Computed values

Calculations on Hg2SnCl2 [R-3m] with r2SCAN+rVV10 yield a Bader volume averaged over Hg sites of 37.2 Å³, a Bader volume averaged over Sn sites of 22.0 Å³ and a Bader volume averaged over Cl sites of 31.0 Å³.

Calculations on NaAcO2 [I4_1/amd] with r²SCAN yield a Bader volume averaged over Na sites of 10.0 Å³, a Bader volume averaged over Ac sites of 23.0 Å³ and a Bader volume averaged over O sites of 20.0 Å³.